First-principles data

Crystal	Symmetry	Method	Result
rhombohedral Li2Mg2Pt	R-3m, no. 166	r²SCAN+rVV10	formation energy from the elements -0.45 eV/atom
CuHfTaS5	P21/m	hybrid DFT (HSE06)	computed lowest direct bandgap 0.81 eV
hexagonal ScBeB	P6_3/mmc, no. 194	DFT (r2SCAN)	solar absorptance of a flat surface 41 %; quasi-static Q_LSPR (−ε_1/ε_2) at 250 nm 0.00; spectral reflectance at 250 nm 32 %; luminous transmittance in daylight (10 nm film) 32 %; reflectance contrast between polarisations at 250 nm 17 points; median-to-maximum ratio of the plasma frequencies along the three principal axes 0.89
tetragonal Ag2MgI4	I-42m, no. 121	DFT (r2SCAN)	high-frequency relative permittivity 4.08